β-ZrF4(100), reaction ZrH4* → Zr vacancy + ZrH4(g) at a top Zr atom (originally bonded to 6 F), 1.54 nm² cell
functional: r2SCAN+rVV10
remark: not checked against measurements
desorption energy of the etch product: 4.12 eV

monoclinic P21/c Hf0.5Zr0.5O2 doped with 18.8% Sn on the cation sites, zero stress, one Hf13Zr13Sn6O64 special quasirandom structure (SQS)
functional: DFT-r2SCAN
remark: not checked against measurements
mean optical permittivity: 4.63

an isolated pair of neutral Mg and Xe atoms, lowest electronic state found, relative to the separate atoms
functional: scalar-relativistic CCSD(T)
remark: not checked against measurements
interaction energy (1.1 Å apart): 84.46 eV
interaction energy (1.2 Å apart): 60.58 eV
interaction energy (1.3 Å apart): 44.26 eV
interaction energy (1.4 Å apart): 32.52 eV
interaction energy (1.5 Å apart): 23.87 eV
interaction energy (1.6 Å apart): 17.48 eV

Si-substituted GaN(0001) (one Si at the closest equivalent top-layer position with no bond to the reaction site, surface otherwise H-covered), reaction NH3(g) + CH3* → NH2* + CH4(g) (exchange with a surface group; the molecule's H atom bonds to the surface group's C atom, and the rest of the molecule stays on the surface) at a surface Ga atom, H-covered to 0.75 monolayer, next to an H-covered Ga, 1.05 nm² periodic surface cell
functional: RPBE//r2SCAN+rVV10
remark: not checked against measurements
adsorption energy before reaction (negative if bound): -1.13 eV
reaction energy (from the separated reactants to the separated products): -0.55 eV
reaction energy (from the separated reactants to the adsorbed products, before desorption): 0.00 eV
desorption energy of the gaseous product: -0.55 eV

an isolated pair of neutral Sc and Mo atoms, lowest electronic state found, classical scattering by the repulsive part of the potential, by centre-of-mass energy
functional: scalar-relativistic LDA
remark: not checked against measurements
momentum-transfer cross section (at 100 eV): 3.73 Å²
momentum-transfer cross section (at 300 eV): 2.38 Å²
momentum-transfer cross section (at 1000 eV): 1.31 Å²
momentum-transfer cross section (at 3000 eV): 0.650 Å²

clean m-ZrO2(-111), surface O atom (bonded to O and 3 Zr; 2.5 Å below the adsorbate-free surface's top heavy atom; O-O 1.48 Å, O-Zr 2.20 to 2.68 Å) beside reacted F2 (split into 2 × F (on Zr)), areal coverage of 0.75 per square nanometer
functional: PBEsol ΔSCF on r2SCAN+rVV10 geometries
remark: its lab check passed, but had no case like this; other products may be lower; less sure, as electrons probably drifted into a level that the hole pulls down
core-level O 1s binding energy (from the vacuum level of the adsorbate-free surface, calibrated to one measured line): 537.43 eV
core-level O 1s binding-energy shift (relative to the substrate's own line): 2.09 eV

amorphous In-Ga-Zn oxide (In:Ga:Zn = 1:2:1), Zn atom (neighbours O at 1.94, 1.96, 1.97 and 2.31 Å; H at 1.69 Å; nearest metal Zn at 3.10 Å; 1.69 Å from the defect) at interstitial H (charge 0; as H on metal; nearest metals Zn at 1.7 Å, Zn at 2.6 Å, Ga at 2.9 Å, Ga at 3.2 Å and Zn at 3.3 Å)
functional: LAK on r2SCAN geometries
remark: a learned potential made the glass; the structure isn't a minimum in HSE06; this form is never the stable one in HSE06
net s spin on the atom (in its PAW sphere): -0.003 electrons
net p spin on the atom (in its PAW sphere): 0.021 electrons
net d spin on the atom (in its PAW sphere): 0.072 electrons

Si–N bond cleavage by OH⁻ at Si(NH2)2-NH in the Si(NH2)2NH(SiH2NH) ring (silicon nitride cluster model) in aqueous solution, 1 M etchant, 3 more waters treated explicitly, associative channel
functional: ωB97M-V/SMD//B3LYP-D4
remark: this method missed its lab check; ωB97M-V's Si-N barriers are far below those from measured etch rates
gas-phase electronic part of the Gibbs energy barrier at 25 °C: -53.0 kJ/mol
continuum solvation part of the Gibbs energy barrier at 25 °C: 38.9 kJ/mol
zero-point part of the Gibbs energy barrier at 25 °C: 12.3 kJ/mol
thermal enthalpy part of the Gibbs energy barrier at 25 °C: -3.8 kJ/mol
entropic (-TΔS) part of the Gibbs energy barrier at 25 °C: 60.7 kJ/mol

gaseous CCl3O, name: trichloromethoxy radical
functional: binary-encounter-Bethe (BEB) theory on Hartree-Fock orbitals with an ωB97M-V threshold
remark: not checked against measurements
total electron-impact ionization cross section at 100 eV: 11.1 Å²
total electron-impact ionization cross section at 200 eV: 8.96 Å²
total electron-impact ionization cross section at 500 eV: 5.30 Å²
total electron-impact ionization cross section at 1000 eV: 3.22 Å²

[Al(C2H3O2)(OH)(H2O)4]⁺ in aqueous solution, octahedral, singlet, ligand bound by 1 carboxyl O; ligand, in any protonation state: acetate
functional: ωB97M-V/SMD//B3LYP-D4 with no outer waters
HOMO energy: -10.681 eV
LUMO energy (may be a diffuse state): 0.423 eV
continuum solvation energy: -350.9 kJ/mol
dipole moment (about the center of mass): 11.43 D

(11-22)/(11-22) symmetric tilt interface with common [1-100] axis between two grains of hcp Hf
functional: DFT-r2SCAN
remark: the boundary is a wide layer
radius of the largest interstitial hole, to the nearest nucleus: 2.24 Å

Si dangling bond with two C back-bonds and one N back-bond near the nitridated SiO2/4H-SiC(11-20) interface, 0.6 Å into the 4H-SiC from interface 1, total charge 0, reaction: Si-H → bare Si + H on a nearby anion
functional: HSE06 + transition-state theory with a kT/h prefactor
remark: one path at one site in one model; the products have a lower arrangement; this method missed its lab check
log10 of the zero-point-corrected reverse rate per second (at 125 °C): 5.5
log10 of the zero-point-corrected reverse rate per second (at 400 °C): 8.8

solution reaction HCl + Sn(OH)2(CH3)(OSn(OH)2(CH3)) → SnCl(OH)2(CH3) + Sn(OH)3(CH3) (solvent: water), un-ionized molecules at 1 M in pure water, without explicit solvation
functional: LC-ωPBE-D3(BJ)/SMD//B3LYP-D4
remark: checked against only a few measurements
Gibbs energy of reaction at 25 °C: -75.0 kJ/mol

wurtzite GaN (P63mc), As on Ga's site, charge +1, spin 1/2, about C3v symmetry, nucleus: Ga with 4 N at 1.95 Å, 3.03 Å from the atom with the most spin
functional: r2SCAN on HSE06 geometries
remark: this charge is never the stable one
quadrupole coupling eQVzz/h of ⁶⁹Ga: 2.38 MHz
net spin on the atom (in its Voronoi cell): 0.002 electrons

surface reaction CH3CH2OH(ads) + N(CH3)2(ads) → HN(CH3)2(ads) + CH3CH2O(ads) on W(110)
functional: harmonic transition-state theory on optB88-vdW//rev-vdW-DF2
remark: the same calculation in rev-vdW-DF2 missed its lab check on barriers
log10 of the forward rate constant in s⁻¹ (200 °C, per site at unit coverages): 8.3
log10 of the forward rate constant in s⁻¹ (300 °C, per site at unit coverages): 9.1
log10 of the forward rate constant in s⁻¹ (400 °C, per site at unit coverages): 9.7
log10 of the backward rate constant in s⁻¹ (300 °C, per site at unit coverages): 3.0

*CO2 → *CO + *O on the N/Ti-terminated TiN(100) facet
functional: harmonic transition-state theory on RPBE//rev-vdW-DF2
log10 of the forward rate constant in s⁻¹ (200 °C): 11.5
log10 of the forward rate constant in s⁻¹ (300 °C): 12.0
log10 of the forward rate constant in s⁻¹ (400 °C): 12.3
log10 of the backward rate constant in s⁻¹ (300 °C, per site at unit coverages): 6.8
log10 of the reaction probability per collision from the gas (300 °C): -4.8

BeO (P63mc), I2 stacking fault on (0001)
functional: HSE06 on r2SCAN geometries
step in an electron's potential energy across the fault (going towards the cation face): -0.265 eV

gaseous Ir(C5Me5), name: (pentamethylcyclopentadienyl)iridium
functional: binary-encounter-Bethe (BEB) theory on Hartree-Fock orbitals with an ωB97M-V threshold
remark: not checked against measurements; Hartree-Fock's electronic state may differ from DFT's; a ground state's spin is unsure
peak total electron-impact ionization cross section: 30.4 Å²
electron energy at the peak of the ionization cross section: 72 eV

aqueous cleavage of the Si-F bond of Si(SiH3)3-F (a cluster model of silicon after a halogen's etch) by water (helped by F⁻), 1 M etchant, 3 more waters treated explicitly, associative channel
functional: LC-ωPBE-D3(BJ)/SMD//B3LYP-D4
remark: this method missed its lab check
Gibbs energy of the reactant complex relative to the separated reactants (25 °C): 26.1 kJ/mol
Gibbs energy of the first transition state relative to the separated reactants (Si-O forms and 2 H transfers, 25 °C): 49.4 kJ/mol
Gibbs energy of the intermediate relative to the separated reactants (adduct, 25 °C): 43.7 kJ/mol
Gibbs energy of the second transition state relative to the separated reactants (Si-F breaks, 25 °C): 55.9 kJ/mol
Gibbs energy of the product complex relative to the separated reactants (25 °C): 17.8 kJ/mol

zinc-blende BN, P interstitial defect, charge +1, defect conc. 1E20 cm-3, w/o free-carrier scattering
functional: r2SCAN + T-matrix and Boltzmann transport
remark: this method missed its lab check on dopants that give free carriers; the defect's scattering is probably a little low
mean phonon-defect scattering rate from the force-constant change alone (3 THz): 4.5 ns⁻¹
mean phonon-defect scattering rate from the force-constant change alone (4 THz): 23 ns⁻¹
mean phonon-defect scattering rate from the force-constant change alone (6 THz): 370 ns⁻¹
mean phonon-defect scattering rate from the force-constant change alone (8 THz): 150 ns⁻¹
mean phonon-defect scattering rate from the force-constant change alone (12 THz): 110 ns⁻¹
mean phonon-defect scattering rate from the force-constant change alone (16 THz): 170 ns⁻¹

amorphous In-Ga-Zn-O (In:Ga:Zn = 1:4:1), Ga atom (neighbours O at 1.83, 1.84, 1.87 and 1.90 Å; nearest metal Ga at 2.87 Å; 2.75 Å from the defect) at interstitial H (charge +1; as a hydroxyl; nearest metals Ga at 2.5 Å, In at 2.7 Å, Ga at 2.8 Å, In at 3.1 Å and Ga at 3.2 Å)
functional: HSE06 on r2SCAN geometries
remark: such values missed their lab check; a learned potential made the glass
quadrupole coupling C_Q of ⁷¹Ga: 17.8 MHz
field-gradient asymmetry η: 0.20

diamond-cubic Ge, Sn–H defect pair (Sn_Ge–H_i), μ_tot(q = 0) = 1 μB, μ_tot(q = -1) = 0 μB
functional: DFT-HSE06
remark: one charge is never the lowest (negative U)
transition level above valence band (0/-1): 0.23 eV
transition level below conduction band (0/-1): 0.56 eV

Ru (P63/mmc), free-standing 0.21 nm thick (0001) film, 1 atomic layer, 300 K, current along [1-100]
functional: RPBE on rescaled r2SCAN geometries
remark: not checked against measurements
ballistic conductance per width: 8.83 G₀/nm
ballistic conductance per cross-sectional area: 3.18 ×10¹⁵ S/m²
ratio to the bulk's ballistic conductance per area: 2.30
ratio to the bulk's conductivity (at the same constant relaxation time): 2.71
share of the ballistic conductance in the majority spin channel: 38 %

the gas-phase dissociative electron attachment e⁻ + SiCl2(NHtBu) → SiCl2⁻ + NHtBu
functional: r2SCAN-D4//ωB97X-D3(BJ)
remark: not checked against measurements
thermochemical threshold energy at 0 K: 1.30 eV

c-CH2CH2CH2CH2CH2CH2/Mo(110)
functional: detailed balance with unit sticking on rev-vdW-DF2
remark: this method missed its lab check on binding energies
log10 of the desorption rate constant in s⁻¹ (200 °C): 8.5
log10 of the desorption rate constant in s⁻¹ (300 °C): 9.6
log10 of the desorption rate constant in s⁻¹ (400 °C): 10.4

an O vacancy near the interface of amorphous HfO2 on amorphous Al2O3, 5.2 Å into the amorphous HfO2 from interface 2, at a site bonded to 4 Hf
functional: HISS
remark: one site in one model; a metastable level in HSE06; a lower structure may be missing; the same calculation in HSE06 missed its lab check
transition level above valence band of amorphous HfO2 (+2/+1): 4.56 eV

gas-phase dissociative electron attachment e⁻ + AlCl(NEt2) → AlCl⁻ + NEt2
functional: r2SCAN-D4//ωB97X-D3(BJ)
remark: not checked against measurements
thermochemical threshold energy at 0 K: 1.66 eV

rutile TiO2 with 2 Y for Ti and 2 Cl for O in 8 formula units, lowest arrangement found, stress-free, space group Imma, the ideal rutile cell's axes a ≤ b
functional: DFT (LDA)
remark: not checked against measurements
lattice constant a: 4.800 Å
lattice constant b: 4.800 Å
lattice constant c: 3.145 Å
volume per formula unit: 35.95 Å³
largest deviation of a cell angle from 90°: 7.1 degrees

aqueous oxidation of the Si-Si bond of SiH(SiH3)2-SiH3 (a cluster model of silicon) by H2O2 with H3O⁺, microsolvated by 3 additional waters, 1 M etchant with its components preassociated, oxidation in a single step
functional: r2SCAN-D4/SMD//B3LYP-D4
remark: this method missed its lab check; the change with temperature is unreliable
log10 of the Eyring rate per bond in s⁻¹ (80 °C, 1 mol/L of preassociated etchant): -2.0

one Cu adatom on Cu(100) with substitutional Mo at x = 0.25 in the first atomic layer
functional: r2SCAN+rVV10
remark: not checked against measurements; the added element's arrangement is assumed
hopping diffusion barrier in the easiest direction: 0.566 eV
barrier for exchange with a surface atom: 0.871 eV

reaction GeCl2Br(g) + e⁻ → GeClBr⁺(g) + Cl⁻(g) + e⁻
functional: PBE0-D3(BJ)//ωB97X-D3(BJ)
remark: not checked against measurements
thermochemical threshold energy at 0 K: 8.33 eV

gaseous c-C3F6O, name: hexafluoropropylene oxide
functional: ωB97X-D3(BJ)
zero-point energy: 1.076 eV